1. a-HfO2 with an OH site density of 6.7 sites/nm², reaction O-H* + Hf(NMe2)4 → O-Hf(NMe2)3* + HNMe2 (Hf(NMe2)4 = tetrakis(dimethylamido)hafnium) at a full inhibitor layer of dichlorodimethylsilane (bound by SiMe2Cl2 + H* → SiC2H6Cl* + HCl; 3.3 per nm²), less one molecule per cell,, supercell area 1.19 nm², p_gas = 10 Pa: transition-state theory on r2SCAN+rVV10 (remark: not checked against measurements; one patch of a glass that a learned potential made; the top may be a constrained point on the way into the layer; with estimated vibrations) log10 of the net rate per site in s⁻¹ at 150 °C, ignoring competing reactions -2.5, log10 of the net rate per site in s⁻¹ at 250 °C, ignoring competing reactions -3.2, log10 of the net rate per site in s⁻¹ at 350 °C, ignoring competing reactions -3.8
2. clean TiN (100) facet, reaction [C3H4F3S]* + MoO2Cl2 → Cl* + [C3H4F3S]MoO2Cl at a full inhibitor layer of CF3C2H4SH (bound by CF3C2H4SH → C3H4SF3* + ½ H2; 5.6 per nm²), slab cell with a surface area of 1.78 nm²: optB88-vdW//r2SCAN+rVV10 (remark: not checked against measurements; in the adsorbed product the ligand only bridges to the surface; other bonds change too) ΔE_rxn (separated reactants → adsorbed products) -0.35 eV
3. pristine Ru(0001), dicobalt hexacarbonyl tert-butylacetylene adsorbed on a full inhibitor layer of butanethiol (bound by BuSH → C4H9S* + ½ H2; 5.7 per nm²), slab cell with a surface area of 1.57 nm²: transition-state theory on optB88-vdW//r2SCAN+rVV10 (remark: not checked against measurements; with estimated vibrations) log10 of the rate coefficient for molecular desorption in s⁻¹ at 150 °C 9.3, log10 of the rate coefficient for molecular desorption in s⁻¹ at 250 °C 11.1, log10 of the rate coefficient for molecular desorption in s⁻¹ at 350 °C 12.4
4. pristine W(110), reaction Hf(NMe2)4 → C8H23HfN4* + H* (by C-H scission; Hf(NMe2)4 = tetrakis(dimethylamido)hafnium) at a full inhibitor layer of (3-aminopropyl)triethoxysilane (bound by APTES → SiC7H18NO2* + C2H5O*; 1.3 per nm²), slab cell with a surface area of 1.48 nm²: rev-vdW-DF2//r2SCAN+rVV10 (remark: not checked against measurements; the reference layer relaxed to a lower form) apparent activation energy relative to the separated reactants 1.32 eV, change in transition-state energy due to the inhibitor (inhibited − uninhibited, most favorable site on each) 4.36 eV